DFT results

compound  space group  method  volume [Å³/atom]
Ruddlesden-Popper Al₂La₂SrO₇  -  r²SCAN+rVV10  12.0
O3-TiNaO₂  -  DFT (r2SCAN)  10.6
Ir₂Y₃Si₃  Cmcm  DFT (r2SCAN)  19.0
MnCd₃S₄  P4̄3m  hybrid DFT (HSE06)  24.7